Computed values

Ni6Pt10B in I4/mmm, (111) facet, slab: large by r2SCAN => r2SCAN-calculated adsorption energy E_ads for H2O -0.78 eV, r2SCAN-calculated adsorption energy E_ads for NH3 -1.47 eV, E_ads(H2O) − E_ads(NH3) (r2SCAN) 0.70 eV
NaLiAl2O4 in P2/m by r2SCAN => V/N 9 Å^3/atom
Rb2HgSe in Fm-3m by r²SCAN+rVV10 => mass per unit volume 5.51 g/cm^3, atomization energy per atom 2.19 eV/atom
Sc2AuN in R-3m by r2SCAN => formation energy -1.3 eV/atom